Calculations on BaZn2Si2O7 in Cmcm (at 300 K) with r2SCAN meta-GGA yield a frequency below which phonons contribute 50% of κ_L in 100 nm grains of 58 cm⁻¹ and a frequency below which phonons contribute 90% of κ_L in 100 nm grains of 159 cm⁻¹. With r2SCAN meta-GGA, we obtain for BaFe2OS2 in Pmmn (at 300 K) a frequency below which phonons contribute 50% of κ_L in 100 nm grains of 60 cm⁻¹ and a frequency below which phonons contribute 90% of κ_L in 100 nm grains of 131 cm⁻¹. Calculations on manganese(III) phosphate (MnPO4) in C2/c (temp. 300 K) with r²SCAN+U yield a frequency below which phonons contribute 50% of κ_L in 100 nm grains of 112 cm⁻¹ and a frequency below which phonons contribute 90% of κ_L in 100 nm grains of 319 cm⁻¹. With r²SCAN+rVV10, we obtain for AgMg2AlTe4 in I-42m (temp. 300 K) a frequency below which phonons contribute 50% of κ_L in 100 nm grains of 36 cm⁻¹ and a frequency below which phonons contribute 90% of κ_L in 100 nm grains of 89 cm⁻¹. Calculations on CuAl5Se8 in P-42m (temp. 300 K) with r2SCAN meta-GGA yield a frequency below which phonons contribute 50% of κ_L in 100 nm grains of 53 cm⁻¹ and a frequency below which phonons contribute 90% of κ_L in 100 nm grains of 119 cm⁻¹. With r2SCAN meta-GGA, we obtain for Zn2GaSbO6 in R3 (temp. 300 K) a frequency below which phonons contribute 50% of κ_L in 100 nm grains of 86 cm⁻¹ and a frequency below which phonons contribute 90% of κ_L in 100 nm grains of 250 cm⁻¹. With r2SCAN meta-GGA, we obtain for Y2ZrO5 in Pnma (temp. 300 K) a frequency below which phonons contribute 50% of κ_L in 100 nm grains of 95 cm⁻¹ and a frequency below which phonons contribute 90% of κ_L in 100 nm grains of 230 cm⁻¹. Calculations on rhombohedral B4C in R-3m (at 300 K) with r2SCAN meta-GGA yield a frequency below which phonons contribute 50% of κ_L in 100 nm grains of 272 cm⁻¹ and a frequency below which phonons contribute 90% of κ_L in 100 nm grains of 492 cm⁻¹. Calculations on spinel magnesium gallate (temp. 300 K) with r2SCAN meta-GGA yield a frequency below which phonons contribute 50% of κ_L in 100 nm grains of 105 cm⁻¹ and a frequency below which phonons contribute 90% of κ_L in 100 nm grains of 287 cm⁻¹. With r2SCAN meta-GGA, we obtain for Li3Ga(BO3)2 in P-1 (temp. 300 K) a frequency below which phonons contribute 50% of κ_L in 100 nm grains of 81 cm⁻¹ and a frequency below which phonons contribute 90% of κ_L in 100 nm grains of 201 cm⁻¹. With r2SCAN meta-GGA, we obtain for In3AlO6 in R-3 (temp. 600 K) a frequency below which phonons contribute 50% of κ_L in 100 nm grains of 72 cm⁻¹ and a frequency below which phonons contribute 90% of κ_L in 100 nm grains of 164 cm⁻¹. With r²SCAN+U, we obtain for CoMnAlO4 in P4122 (temp. 600 K) a frequency below which phonons contribute 50% of κ_L in 100 nm grains of 98 cm⁻¹ and a frequency below which phonons contribute 90% of κ_L in 100 nm grains of 225 cm⁻¹.